Simulation summary

Formula	Space group	Theory	Anisotropy constant K [MJ/m³]	Magnetocrystalline anisotropy energy [meV per magnetic atom]
Au1 Co1 O4 Rb2	Amm2, orthorhombic	r2SCAN + spin-orbit coupling	0.0093	0.0096
C1 Fe2 Ga1 Y1	Cmcm, orthorhombic	r2SCAN + spin-orbit coupling	0.50	0.11
La1 Ni1 Rh4 Sn2	R-3m, rhombohedral	r2SCAN + spin-orbit coupling	-0.17	-0.15
YMn2GeN	Cmcm	r2SCAN + spin-orbit coupling	0.37	0.087